Simulation summary

When sodium hexafluorotantalate (NaTaF₆) (R-3) is calculated with HSE06, the computed minimum direct band gap is 8.82 eV.

When MoIBr₂ (Cmcm) is calculated with HSE06, the computed minimum direct band gap is 2.95 eV and the mass per unit volume is 4.02 g cm⁻³.

We ran HSE06 on Si₃B₄O₁₂ (R3) and found that its computed minimum direct band gap is 7.98 eV.

When magnesium nickel iron oxide (MgNiFe₂O₆) (R-3) is calculated with r²SCAN+rVV10, the computed minimum direct band gap is 0.55 eV.

We ran r²SCAN on sodium zinc fluoride (Na₂ZnF₆) (Fm-3m) and found that its computed minimum direct band gap is 0.89 eV.

When AuLu₂S₂F₃ (R-3m) is calculated with HSE06, the computed minimum direct band gap is 3.62 eV, the mass per unit volume is 7.12 g cm⁻³ and the formation energy with respect to competing phases is 97 meV per atom.

We ran r²SCAN+rVV10 on InO₂H₂F (Cc) and found that its computed minimum direct band gap is 3.30 eV.

We ran HSE06 on LaAlH6 (R-3m) and found that its computed minimum direct band gap is 4.04 eV.

When cesium yttrium fluoride (Cs₃YF₆) (I4/mmm) is calculated with HSE06, the computed minimum direct band gap is 7.32 eV, the mass per unit volume is 3.77 g cm⁻³ and the formation energy with respect to competing phases is 68 meV per atom.

When KNaS (Pnma) is calculated with HSE06, the computed minimum direct band gap is 3.61 eV.

When lead iron titanium oxide (PbFe₃Ti₄O₁₂) (Im-3) is calculated with r²SCAN+U, the computed minimum direct band gap is 1.60 eV.

When lithium vanadium sulfide (Li₃VS₄) (I-42m) is calculated with HSE06, the computed minimum direct band gap is 2.80 eV.

We ran HSE06+D3 on MgRaGeTe₄ (I-4) and found that its computed minimum direct band gap is 0.86 eV, its mass per unit volume is 5.58 g cm⁻³ and its formation energy with respect to competing phases is 57 meV per atom.

When PON (I-4m2) is calculated with HSE06, the computed minimum direct band gap is 6.64 eV.

We ran r²SCAN+U on GeSiO4 (Pc) and found that its computed minimum direct band gap is 5.45 eV.

We ran HSE06 on silver gold iodide (AgAu₂I₃) (P-42₁m) and found that its computed minimum direct band gap is 2.17 eV.

When orthorhombic perovskite HgKF₃ is calculated with HSE06, the computed minimum direct band gap is 2.85 eV.

When NaErO2 (C2/c) is calculated with HSE06 (remark: 4f levels left out), the computed minimum direct band gap is 6.03 eV.

When barium calcium cadmium antimonide (BaCaCdSb₂) (Cmc2₁) is calculated with PBE, the computed minimum direct band gap is 0.58 eV.

When Cs2GaF5 (P4/mmm) is calculated with HSE06, the computed minimum direct band gap is 7.76 eV, the mass per unit volume is 4.03 g cm⁻³ and the formation energy with respect to competing phases is -10 meV per atom.

When thallium cobalt fluoride (TlCoF₆) (P-1) is calculated with HSE06, the computed minimum direct band gap is 3.74 eV and the mass per unit volume is 5.32 g cm⁻³.

We ran HSE06 on rubidium lead trichloride (RbPbCl₃) (Amm2) and found that its computed minimum direct band gap is 3.60 eV.

We ran r²SCAN on lithium nickel gallium oxide (LiNi₃Ga₂O₈) (R-3m) and found that its computed minimum direct band gap is 0.55 eV.

When sodium titanium chloride (Na₂TiCl₄) (Pbam) is calculated with r²SCAN+U+rVV10, the computed minimum direct band gap is 2.29 eV.